First-principles data

According to DFT-r2SCAN, V_O with 2 added H near the a-HfO2/a-SiO2 interface (1.2 Å into the amorphous HfO2 from interface 1) (remark: one site in one model; a nearby site is lower; a lower state of another sort isn't counted; a lower structure may be missing; not checked against measurements) has a binding energy (positive if bound) relative to 2 free H atoms (charge +2 before and after) of 5.14 eV and a binding energy (positive if bound) relative to 2 free H atoms (Fermi level at mid-gap of amorphous HfO2) of 5.14 eV. At the DFT-HSE06 level, an N vacancy with added 2 H near the interface of Si3N4 on the polar faces of GaN (1.4 Å into the GaN from interface 1, the Ga face, (0001), of GaN against Si3N4) (remark: one site in one model; its depth differs with its charge; not checked against measurements) shows a binding energy (positive if bound) relative to 2 free H atoms (charge +1 before and after) of 4.26 eV and a binding energy (positive if bound) relative to 2 free H atoms (charge 0 before and after) of 3.75 eV. At the HISS level, an interfacial O-vacancy–2H complex at the Al2O3/GaAs(001) interface with As termination (1.8 Å into the amorphous Al2O3 from interface 1, the upper As-terminated (001) face of GaAs against Al2O3) (remark: one site in one model; not checked against measurements) shows a binding energy (positive if bound) relative to 2 free H atoms (charge 0 before and after) of 4.98 eV, a binding energy (positive if bound) relative to 2 free H atoms (Fermi level at the VBM of GaAs) of 4.98 eV, a binding energy (positive if bound) relative to 2 free H atoms (Fermi level at mid-gap of GaAs) of 4.98 eV and a binding energy (positive if bound) relative to 2 free H atoms (Fermi level at the CBM of GaAs) of 4.98 eV. According to HISS, a normal Si–Si bond plus 2 extra H atoms near the interface of SiO2 with Si0.75Ge0.25(001) pseudomorphically strained to Si (1.6 Å into the Si0.75Ge0.25 from interface 1) (remark: one site in one model; the defect moves or rebonds away from this site; not checked against measurements) has a binding energy (positive if bound) relative to 2 free H atoms (charge +2 before and after) of 4.36 eV. According to HISS, V_O with 2 added H near the a-La2O3/a-HfO2 interface (0.5 Å into the amorphous HfO2 from interface 1) (remark: one site in one model; not checked against measurements) has a binding energy (positive if bound) relative to 2 free H atoms (charge 0 before and after) of 6.78 eV, a binding energy (positive if bound) relative to 2 free H atoms (charge -1 before and after) of 6.64 eV, a binding energy (positive if bound) relative to 2 free H atoms (charge -2 before and after) of 6.95 eV and a binding energy (positive if bound) relative to 2 free H atoms (Fermi level at the CBM of amorphous La2O3) of 6.95 eV. At the DFT-HSE06 level, an N vacancy with added 2 H near the interface of Al2O3 on GaN(0001) (4.1 Å into the GaN from interface 1, the Ga face, (0001), of GaN against Al2O3) (remark: one site in one model; not checked against measurements) shows a binding energy (positive if bound) relative to 2 free H atoms (charge +3 before and after) of 5.17 eV, a binding energy (positive if bound) relative to 2 free H atoms (charge +2 before and after) of 3.88 eV, a binding energy (positive if bound) relative to 2 free H atoms (charge +1 before and after) of 4.33 eV, a binding energy (positive if bound) relative to 2 free H atoms (charge 0 before and after) of 4.01 eV, a binding energy (positive if bound) relative to 2 free H atoms (charge -1 before and after) of 3.99 eV and a binding energy (positive if bound) relative to 2 free H atoms (Fermi level at the VBM of GaN) of 5.17 eV. According to HISS, a regular Si-Si bond with added 2 H near the interface of SiO2 on relaxed Si0.25Ge0.75(001) (0.7 Å into the Si0.25Ge0.75 from interface 2) (remark: one site in one model; not checked against measurements) has a binding energy (positive if bound) relative to 2 free H atoms (charge 0 before and after) of 4.75 eV, a binding energy (positive if bound) relative to 2 free H atoms (Fermi level at the VBM of Si0.25Ge0.75) of 4.75 eV, a binding energy (positive if bound) relative to 2 free H atoms (Fermi level at mid-gap of Si0.25Ge0.75) of 4.75 eV and a binding energy (positive if bound) relative to 2 free H atoms (Fermi level at the CBM of Si0.25Ge0.75) of 4.75 eV. According to HISS, V_O with 2 added H near the a-ZrO2/a-Al2O3 interface (0.1 Å into the amorphous Al2O3 from interface 1) (remark: one site in one model; the defect moves or rebonds away from this site; a lower structure may be missing; the passivant doesn't stay bonded at the defect; its depth differs with its charge; not checked against measurements) has a binding energy (positive if bound) relative to 2 free H atoms (Fermi level at the VBM of amorphous ZrO2) of 11.22 eV and a binding energy (positive if bound) relative to 2 free H atoms (Fermi level at mid-gap of amorphous ZrO2) of 5.37 eV. At the DFT-HSE06 level, an O vacancy with added 2 H near the interface of amorphous HfO2 on amorphous InGa3Zn2O8 (0.7 Å into the amorphous InGa3Zn2O8 from interface 1) (remark: one site in one model; a nearby site is lower; a lower state of another sort isn't counted; a lower structure may be missing; the passivant doesn't stay bonded at the defect; not checked against measurements) shows a binding energy (positive if bound) relative to 2 free H atoms (charge +2 before and after) of 5.30 eV. According to HISS, a V_O–2H complex near the interface of SiO2 on the polar GaN faces (0.7 Å into the amorphous SiO2 from interface 1, the Ga face, (0001), of GaN against SiO2) (remark: one site in one model; not checked against measurements) has a binding energy (positive if bound) relative to 2 free H atoms (charge +2 before and after) of 6.14 eV, a binding energy (positive if bound) relative to 2 free H atoms (charge +1 before and after) of 5.73 eV, a binding energy (positive if bound) relative to 2 free H atoms (charge 0 before and after) of 6.00 eV, a binding energy (positive if bound) relative to 2 free H atoms (Fermi level at mid-gap of GaN) of 6.14 eV and a binding energy (positive if bound) relative to 2 free H atoms (Fermi level at the CBM of GaN) of 5.82 eV. At the DFT-HSE06 level, an O vacancy with added 2 H near the interface of SiO2 on Si0.5Ge0.5(001) strained to Si (0.3 Å into the Si0.5Ge0.5 from interface 1) (remark: one site in one model; not checked against measurements) shows a binding energy (positive if bound) relative to 2 free H atoms (charge 0 before and after) of 4.99 eV, a binding energy (positive if bound) relative to 2 free H atoms (Fermi level at the VBM of Si0.5Ge0.5) of 4.99 eV, a binding energy (positive if bound) relative to 2 free H atoms (Fermi level at mid-gap of Si0.5Ge0.5) of 4.99 eV and a binding energy (positive if bound) relative to 2 free H atoms (Fermi level at the CBM of Si0.5Ge0.5) of 4.99 eV. According to DFT-r2SCAN, a V_O–2H complex near the a-Al2O3/β-Ga2O3(-201) interface (3.3 Å into the β-Ga2O3 from interface 1) (remark: one site in one model; not checked against measurements) has a binding energy (positive if bound) relative to 2 free H atoms (charge +1 before and after) of 3.84 eV and a binding energy (positive if bound) relative to 2 free H atoms (charge 0 before and after) of 4.07 eV.